Formula	Symmetry	Case	Method	Remark	Surface energy γ [J/m2]	expt.
epsilon-Fe	-	(0001)-oriented surface, 3.8 Å thick layer	PET-OMAD-S (machine-learned potential)	-	2.67	Fe (δ, Im-3m): mean surface energy 2.08 J/m² (solid at melting point)
rock-salt HfN	Fm-3m	(110) surface, 19.3 Å film	DFT (PBE)	-	2.64	-
Sn₄GeSeTe₄	R3m, #160	(112̄0)-oriented surface, 8.7 Å thick layer	DFT (PBE)	doubtful: it includes the strain energy of another functional's geometry	0.19	-
Pt2Al3	P-3m1	(10-10) surface, 14.6 Å film	DFT (LDA)	doubtful: it includes the strain energy of another functional's geometry	2.23	-